DFT results

layered LiVO2 [R-3m], bands: r2scan, kelvin: 600; r2SCAN+DMFT on the frontier bands at 600 K; z component of the instantaneous local moment in frontier-band DMFT: 1.99 μB
Li2CrF6 [No. 136], bands: r2scan, kelvin: 600; r2SCAN+DMFT on the frontier bands at 600 K; z component of the instantaneous local moment in frontier-band DMFT: 2 μB
O3-NaTiO2 [No. 166], bands: r2scan, kelvin: 600; r2SCAN+DMFT on the frontier bands at 600 K; z component of the instantaneous local moment in frontier-band DMFT: 1 μB